- Pd$_{3}$Sb (I4/mcm): DFT (r2SCAN) magnetic moment per atom 0.00 μB/atom
- KHg$_{2}$In$_{2}$ (I4/mmm): DFT (r2SCAN) magnetic moment per atom 0.00 μB/atom
- MgZr$_{3}$Cu$_{4}$ (R$\bar{3}$m): DFT-PBE magnetic moment per atom 0.00 μB/atom
- CdTcI2Cl4 (P-1): r2SCAN+rVV10 magnetic moment per atom 0.00 μB/atom
- WO$_{3}$ (P6): DFT (r2SCAN) magnetic moment per atom 0.00 μB/atom
- KCaBi (P4/nmm): hybrid DFT (HSE06) magnetic moment per atom 0.00 μB/atom
- LaAsTe (P21/m): r2SCAN+rVV10 magnetic moment per atom 0.00 μB/atom
- Cu3Fe2CrO6 (C2/m): r2SCAN+U magnetic moment per atom 0.00 μB/atom
- Cs$_{3}$CuO$_{3}$ (P6$_{3}$/m): r2SCAN+rVV10 magnetic moment per atom 0.00 μB/atom
- RbKPb$_{2}$S$_{3}$ (Cc): r2SCAN+rVV10 magnetic moment per atom 0.00 μB/atom
- Cs$_{2}$MnF$_{5}$ (P4/mmm): DFT (r2SCAN) magnetic moment per atom 0.00 μB/atom
- La$_{2}$CuSnO$_{6}$ (P2$_{1}$/c): r2SCAN+rVV10 magnetic moment per atom 0.00 μB/atom
- tetragonal CsN$_{3}$: hybrid DFT (HSE06) magnetic moment per atom 0.00 μB/atom
- LiAuO (I4/mmm): DFT (r2SCAN) magnetic moment per atom 0.00 μB/atom
- TaTeCl (P31m): r2SCAN+rVV10 magnetic moment per atom 0.00 μB/atom
- YPtSi (P$\bar{6}$m2): DFT (r2SCAN) magnetic moment per atom 0.00 μB/atom
- KCd$_{4}$P$_{3}$ (R$\bar{3}$m): DFT (r2SCAN) magnetic moment per atom 0.00 μB/atom
- ErRh3B2 (P6/mmm, #191): DFT-PBE (remark: 4f moments left out) magnetic moment per atom 0.00 μB/atom
- Cs$_{2}$SnI$_{2}$Cl$_{2}$ (Fmm2): DFT (r2SCAN) magnetic moment per atom 0.00 μB/atom
- Na2UF6 (P2_1/c, #14): r2SCAN+U (remark: the magnetic order is undecided) magnetic moment per atom 0.22 μB/atom
- TaBeAs (Pnma): DFT (r2SCAN) magnetic moment per atom 0.00 μB/atom
- NaBiNi$_{2}$O$_{6}$ (P312): DFT (r2SCAN) magnetic moment per atom 0.00 μB/atom
- Cs$_{2}$LiAlF$_{6}$ (P$\bar{3}$m1): hybrid DFT (HSE06) magnetic moment per atom 0.00 μB/atom
- EuB2O4 (Aea2): DFT (r2SCAN) (remark: the magnetic order is undecided) magnetic moment per atom 1.00 μB/atom
- LaNbO4 (I41/amd): DFT-PBE magnetic moment per atom 0.00 μB/atom
- TlPO4 (Cmcm): DFT (r2SCAN) magnetic moment per atom 0.00 μB/atom
- Sm$_{4}$MnNi$_{3}$Si$_{4}$ (Pm): DFT (LDA) (remark: 4f moments left out) magnetic moment per atom 0.00 μB/atom
- KTcH$_{7}$ (I4/mmm): DFT (r2SCAN) magnetic moment per atom 0.00 μB/atom
- Zr$_{5}$ZnSb$_{3}$ (P6$_{3}$/mcm): r2SCAN+rVV10 magnetic moment per atom 0.00 μB/atom
- GdRh$_{5}$Cd$_{3}$B (P2/m): DFT (r2SCAN) magnetic moment per atom 0.00 μB/atom
- Fe$_{2}$V$_{3}$O$_{8}$ (Cmc2$_{1}$): r2SCAN+U magnetic moment per atom 0.00 μB/atom
- Sb$_{2}$C$_{6}$AsF$_{9}$ (Pm): DFT (r2SCAN) magnetic moment per atom 0.00 μB/atom